Computed values

Crystal & Case & Theory & Remark & Result \\
\hline
amorphous Al2O3 with 7.2 OH per nm² & reaction [C5H9O2]* + Mo(CO)6 → [C5H9O2]Mo(CO)5* + CO at a full inhibitor layer of pivalic acid (bound by tBuCOOH + OH* → C5H9O2* + H2O; 3.6 per nm²), less one molecule per cell,, 1.11 nm² cell & ωB97M-V//r²SCAN+rVV10 & not checked against measurements; one patch of a glass that a learned potential made; the slab has a lower form & transition-state energy referenced to the reactants at infinite separation 0.92 eV; energy barrier with respect to the adsorbed state 1.49 eV; final-state energy with products adsorbed, relative to reactants at infinite separation 0.47 eV; E(separated products) − E(separated reactants) 0.82 eV \\
the Ni vacancy on Ni/Si-terminated MnP-type NiSi(010) & ideal cut & PBEsol + transition-state theory with r²SCAN vibrations & the same calculation in r2SCAN missed its lab check on pure metals' adatoms; its lowest form is Si vacancy plus Ni vacancy plus Si on Ni's site plus Ni adatom; a lower path may exist; a lower form of the defect may exist; this ideal face wouldn't be stable in equilibrium & log10 D of the defect itself, not weighted by its concentration, in cm²/s at 300 °C along [100] -6.2; log10(δD_s / cm³ s⁻¹) at 100 °C along [100], stoichiometric crystal -20.4; log10(δD_s / cm³ s⁻¹) at 300 °C along [100], stoichiometric crystal -16.3; log10(δD_s / cm³ s⁻¹) at 400 °C along [100], stoichiometric crystal -15.1 \\
gas-phase ion-pair formation e⁻ + SiMe3(CH2tBu) → SiMe2(CH2tBu)⁺ + CH3⁻ + e⁻ & - & B2GP-PLYP-D3(BJ)//ωB97X-D3(BJ) & not checked against measurements & thermodynamic threshold (T = 0 K) 9.73 eV \\
reaction H2* → 2 H* on Ru(0001) precovered with 1.3 chd per nm² & 1.59 nm² cell, chd: 1,3-cyclohexadiene & RPBE//rev-vdW-DF2 & the search may have missed a lower arrangement of the layer; the clean surface's cell may differ in width & transition-state destabilisation relative to the clean surface, both energies referenced to the gas (positive = less stable) 0.12 eV \\
CH3CO(a) → CH2CO(a) + H(a) on the Ir(111) facet & - & RPBE//rev-vdW-DF2 & - & forward activation barrier from the adsorbed reactant 1.19 eV \\
a-SiO2 (4.1 OH/nm²) & etch step (*O)2SiF2 + H2(g) → (*O)SiHF2 + *OH (H2 breaking the Si-O back bond; once the site has reacted with 1 HF), at the Si that starts bonded to F at 1.57, F at 1.58, O at 1.60 and O at 1.61 Å, whose 1.61 Å bond breaks, 1.45 nm² cell & transition-state theory on HSE06-D3(BJ)//r²SCAN+rVV10 with a CCSD(T) cluster correction & r2SCAN+rVV10 missed its lab check on barriers; one patch of a glass that a learned potential made; one site of one small amorphous model; the surface is metastable, as it has a lower form & log₁₀[r(1 Torr, 25 °C)/s⁻¹] for reaction from the gas phase (r per free site) -40.6; log₁₀[r(1 Torr, 250 °C)/s⁻¹] for reaction from the gas phase (r per free site) -21.5; log₁₀[r(1 Torr, 600 °C)/s⁻¹] for reaction from the gas phase (r per free site) -11.3 \\
formation of Ni2Si(s) + 2 SiHI3(g) + 8 CO(g) + 2 H2(g) from 2 Ni(CO)4(g) + 3 SiH2I2(g) & - & r²SCAN+rVV10//rev-vdW-DF2 & this method missed its lab check, putting depositions too far uphill & reaction energy (electronic) 4.15 eV; reaction free energy at 200 °C with each gas at 1 bar -0.58 eV; reaction free energy at 300 °C with each gas at 1 bar -1.47 eV; reaction free energy at 400 °C with each gas at 1 bar -2.36 eV \\
reaction Ti(C6H6)2* → Ti(cyclo[CCHCHCHCHCH])(C6H6)* + H* on Al-terminated γ-TiAl(110) & - & RPBE//rev-vdW-DF2 & this method puts whole depositions too far uphill & energy of reaction with all species adsorbed separately -0.65 eV \\